Simulation summary

Within HSE06 hybrid DFT, the (100) surface of Gd2Ru2O7 (Fd-3m) (ending in half a plane of Gd2Ru2 over O, from the bulk band edges) is found to have an IP of 4.28 eV.
Within r2SCAN+rVV10, InAg3Br8 (C2/m) is found to have a total magnetic moment per atom of 0.00 μB per atom.
As_i migration in zinc-blende ZnTe (F-43m) (q=-1) was studied in r2SCAN meta-GGA, where its energy barrier for three-dimensional migration equals 0.39 eV.
A (10-10) slab of CoLa2Si3 (P6/mmm) (top layer a half layer of La, then 2 Si) was studied in r2SCAN meta-GGA, where its μ_loc (topmost Co atoms) equals 1.32 μB.
A Zr_Ba center in β-ZrBaF6 (under the most favorable growth conditions for the defect) was studied in r2SCAN with HSE06 band edges, where its energy of defect formation with the Fermi level at the gap centre equals -2.87 eV.
The (0001) surface of BaCu2SnS4 (P3121) (ending in half a plane of Ba over S, from the bulk band edges) was studied in r2SCAN meta-GGA, where its IP equals 3.47 eV.
A Li_Ca center in dolomite (CaMgC2O6) was studied in r2SCAN with HSE06 band edges (remark: further charges may be stable), where its ZPL (e⁻ capture at q = 0) equals 5.17 eV, its lattice reorganization energy λ (e⁻ capture, initial q = 0) equals 1.43 eV, its average phonon energy ⟨ħω⟩ for electron trapping at a defect of charge 0 equals 96 meV, its S (Huang–Rhys, lower bound) for e⁻ capture at q = 0 equals 14.9, its classical ΔEb for nonradiative electron capture at charge 0 equals 2.46 eV and its emission peak energy for radiative electron capture in charge state 0 equals 3.75 eV.
A neutral Zn vacancy in Zn3Mo2O9 (P21/m) (site 2a at 0 0 0, Zn-rich) was studied in r2SCAN meta-GGA, where its energy of formation equals 6.15 eV.
Within r2SCAN meta-GGA, the (100) surface of NdPtGa (Pnma) (ending in Nd over Ga) is found to have a direction-averaged surface stress (tensile positive) of 1.1 N/m.
Within r2SCAN meta-GGA, a (100) slab of LiZn(CO3)(OH) (Pmn21) (top layer LiZn(CO3)(OH), then LiZn(CO3)(OH)) is found to have a Li surface-atom displacement along the outward normal, referenced to the slab center of -0.10 Å, a Zn surface-atom displacement along the outward normal, referenced to the slab center of -0.24 Å, a H surface-atom displacement along the outward normal, referenced to the slab center of 0.21 Å and a C surface-atom displacement along the outward normal, referenced to the slab center of 0.16 Å.
The (10-10) surface of NiPdP (P-62m) (ending in Pd over P) was studied in r2SCAN meta-GGA, where its γ_surf equals 1.09 J/m^2.
A Te_C center in cubic diamond (C) was studied in r2SCAN with HSE06 band edges, where its trap level Et − Ev (2+/1+) equals 3.12 eV, its trap depth Ec − Et (2+/1+) equals 2.19 eV, its trap level Et − Ev (1+/0) equals 4.06 eV, its trap depth Ec − Et (1+/0) equals 1.25 eV, its trap level Et − Ev (0/1-) equals 5.12 eV and its trap depth Ec − Et (0/1-) equals 0.18 eV.